Q: What does r²SCAN give for LaAgAu [Pnma]?
A: The formation energy is -0.62 eV per atom.

Q: What does r²SCAN give for tetragonal NiTiN2 [I41/amd]?
A: The formation energy is -0.92 eV per atom.

Task: estimate the r2SCAN+U result for triclinic Sr2TiTaO6 [P-1].
Answer: formation energy -3.41 eV per atom

Task: estimate the r2SCAN+D4 result for orthorhombic Ga2Se2S [Imm2].
Answer: formation energy -0.73 eV per atom

Q: What does r²SCAN give for triclinic Lu2HfO5 [P-1]?
A: The formation energy is -3.83 eV per atom.

Q: What does r²SCAN give for tetragonal LaAuZn4Si2 [P4/mmm]?
A: The formation energy is -0.43 eV per atom.

Q: What does r²SCAN give for trigonal Tl2SbAsO6 [P-31c]?
A: The formation energy is -1.31 eV per atom.

Task: estimate the r²SCAN result for hexagonal HfTaCo6Be2B2 [P6/mmm].
Answer: formation energy -0.31 eV per atom

Task: estimate the r²SCAN result for Tm2CO [R-3m].
Answer: formation energy -2.06 eV per atom

Q: What does r²SCAN give for rhombohedral LaMn6SiO12 [R-3]?
A: The formation energy is -2.41 eV per atom.

Task: estimate the r²SCAN result for orthorhombic La2MgN [Cmcm].
Answer: formation energy -0.81 eV per atom

Q: What does r2SCAN+rVV10 give for tetragonal ordered Mg0.8Cd0.2S [I4/m]?
A: The formation energy is -1.49 eV per atom.

Q: What does r2SCANh give for cubic Si3P4S12 [I-43d]?
A: The formation energy is -0.43 eV per atom.

Q: What does r²SCAN give for orthorhombic ZrBeSi [Pnma]?
A: The formation energy is -0.68 eV per atom.

Q: What does PBEsol give for triclinic LiHgMoO4 [P-1]?
A: The formation energy is -1.72 eV per atom.

Q: What does r2SCAN+rVV10 give for tetragonal NdThGeP [I-4m2]?
A: The formation energy is -1.35 eV per atom.